CdHgZr2S6 (R32)
functional: PBEsol
electron effective mass: 0.39 electron masses

ordered WSe1.5Te0.5 (No. 187), ordered P3m1 structure with 15% unlike-atom pairs
functional: PBE+D3(BJ)
remark: doubtful
electron effective mass: 0.56 electron masses

B6N5As (No. 155), at a pressure of 1.5 GPa
functional: rev-vdW-DF2
electron effective mass: 0.69 electron masses

La2MnSiO6 (No. 2)
functional: PW91
remark: not the ground state; doubtful
electron effective mass: 0.99 electron masses